Calculated properties

Sn5S8Se2 in #12, two-dimensional crystal, 2-layer-thick film
functional: DFT-LDA
ionization potential: 6.41 eV

Zn2HgSe3 in #9
functional: GGA-PBEsol
frequency of the lowest Γ-point optical mode (negative values denote imaginary frequencies): 30.06 1/cm

In6PAs2Sb3 in #8, neutral As self-interstitial, simulation box of 24 atoms
functional: r²SCAN
total spin moment per cell: 1 μ_B
maximum spin magnetic moment on a single atom: 0.287 μ_B

Pd7ScSr2P3 in #119, Sr-site K, 1 out of 4
functional: r²SCAN
a-axis lattice constant: 4.155 angstrom
unit cell dimension c: 26.89 angstrom
⟨d⟩ from the doped site to its 15 NNs: 3.212 angstrom
ΔV_atom/V_atom: -0.122 %

NbAl2KO6 in #15, (001) slab, t_film = 5.7 Å
functional: HISS+SOC
calculated band gap E_g: 6.28 eV

3C-Ag, substitutional Ge impurity, 1 out of 27
functional: MACE-MPA-0 (machine-learned potential)
ΔE_sub: 0.31 eV

Ni12Pt2Si7 in #174, neutral Pt vacancy (site 2 of 2), simulation box of 42 atoms
functional: GGA-PBEsol
electronic DOS in a window of about ±0.4 eV centered on the Fermi energy: 0.469 states/eV per atom

GaAgMg2SeS3 in #8
functional: r²SCAN
heat of formation: -1.11 eV atom⁻¹

LaRhPdP2, (100) film, about 8 Å thick (on the ordered crystal's own axes)
functional: WC
workfunction: 3.95 eV

Zr2SeTe3 in #164, two-dimensional crystal, 1L nanosheet
functional: r²SCAN+SOC
workfunction: 5.03 eV

Ni9PdPt2 in #123
functional: r²SCAN
electronic DOS in a window of about ±0.4 eV centered on the Fermi energy: 1.148 states/eV per atom
degree of spin polarisation around E_F: -73.72 %
maximum spin magnetic moment on a single atom: 0.895 μ_B

ZnPd3Sr2Si4 in #21, Pd-site Ni (4-fold site), 1 out of 9
functional: HISS
electronic DOS in a window of about ±0.4 eV centered on the Fermi energy: 0.305 states/eV per atom

In2PSb in #8, (010) slab, t_film = 8.8 Å
functional: HSE
calculated band gap E_g: 1.61 eV

SnCd2GeAs4 in #82, neutral Cd vacancy (site 1 of 2), simulation box of 32 atoms
functional: GGA-PBEsol
calculated highest occupied to lowest unoccupied eigenvalue gap: 0.000 eV

Co2FeF6 in #162, Co-site Cu, 1 out of 6
functional: OFR2
remark: doubtful: the cells may differ in a second way, such as a distortion that only some of them made, so their differences needn't come from the stated change
electronic DOS in a window of about ±0.4 eV centered on the Fermi energy: 0.402 states/eV per atom
degree of spin polarisation around E_F: 32.66 %

Al2Cu2Co in #107
functional: MACE-MPA-0 (machine-learned potential)
incompressibility: 146 GPa

Nb7Mn6 in R-3m, (10-11) surface, 12.6 Å film
functional: GGA-PBEsol
electronic DOS in a window of about ±0.2 eV centered on the Fermi energy: 1.313 states/eV per atom
degree of spin polarisation around E_F: 10.84 %
maximum spin magnetic moment on a single atom: 3.171 μ_B

LaBaNO in #29, (010) slab, t_film = 8.6 Å
functional: SevenNet-0 (machine-learned potential)
specific surface energy: 0.28 J m-2

Ti2Hf3Se8Te2, Se-site S (site 1 of 8) in a sheet, 1 out of 16
functional: r²SCAN+D3(BJ)
workfunction: 5.23 eV

BiScO3 in #14, (001) slab, t_film = 7.5 Å
functional: r²SCAN
calculated band gap E_g: 3.65 eV

AuNa5BrCl3 in #8
functional: SCAN
remark: doubtful: it includes the strain energy of another functional's geometry
mixing enthalpy with respect to C2/m Na5AuCl4 and C2/m Na5AuBr4: 3.171 meV/atom

Fe5Si3 in #193, Fe-site Sb (15-fold site), 1 out of 20
functional: r²SCAN+rVV10
remark: doubtful
total spin moment per cell: 33.48 μ_B

Al5NiCo2Ir2 in #10
functional: HISS
calculated band gap E_g: 0.00 eV

CuNiCo2 in #119, (100) slab, t_film = 5.3 Å
functional: r²SCAN
workfunction: 4.65 eV

Ti2IrGe2 in C2/m, (001) surface, 8.4 Å film
functional: r²SCAN
workfunction: 4.15 eV

SnGa4In3Ba2 in #115, neutral Ga vacancy (site 3 of 3), simulation box of 30 atoms
functional: r²SCAN
electronic DOS in a window of about ±0.4 eV centered on the Fermi energy: 0.339 states/eV per atom

In2SrBa2AsP3 in #8
functional: MACE-MPA-0+D3(BJ) (machine-learned potential)
incompressibility: 45 GPa

TiO2 in #180
functional: GGA-PBEsol
remark: doubtful
harmonic mean of the directional hole effective masses: 1.679 m_e
experimental value: TiO2 (anatase, I41/amd): hole mass 0.8 m_e

α-MoO3 in Pnma, V substituting for Mo, 12.5% V
functional: DFT-LDA
remark: doubtful: the moment doesn't fit the electron count, so bands are partly filled on this k-mesh
calculated widest band gap in the vicinity of the Fermi level: 0.872 eV
calculated highest occupied to lowest unoccupied eigenvalue gap: 0.000 eV
experimental value: undoped MoO3 (Pnma): optical gap 3.05 eV

SnRuSe, slab model of the (010) surface, ~9 Å thick, indexed on the ordered crystal's axes, outermost Se replaced by Te
functional: HSE
workfunction: 4.50 eV

SrO2 in #63, Sr-site Ce, 1 out of 12
functional: B3PW91
calculated highest occupied to lowest unoccupied eigenvalue gap: 2.788 eV
total spin moment per cell: 2 μ_B
maximum spin magnetic moment on a single atom: 0.594 μ_B

CuAgLaGe2 in #119
functional: r²SCAN
a-axis lattice constant: 4.299 angstrom
unit cell dimension c: 10.59 angstrom